{"formula": "trigonal InScO3 (indium scandium oxide)", "sg": "P3m1", "xc": "LAK", "CBM effective mass [mₑ]": 0.37}
{"formula": "HfTiB4", "sg": "P6/mmm", "case": "+2.4% uniaxial strain along [0001]", "xc": "WC", "cell volume per atom [Å^3/atom]": 9.2}